Compound	Symmetry	System	Theory	Remark	Substitutional energy [eV]
Ti3Zn2Ga	C2/m	Cd substituting for Ga, 1 in 6	r2SCAN+D3(BJ)	-	1.42
ZnAl2O4 spinel	Fd-3m	Se substituting for Al, 1 in 16	WC	doubtful: it includes the strain energy of another functional's geometry	9.53